DFT results

According to DFT (r2SCAN), MnCoCuNi (Pmmm) (remark: doubtful) has a ΔE_mix vs. P4/mmm MnCo2Ni and P4/mmm MnCu2Ni of 14.88 meV atom⁻¹.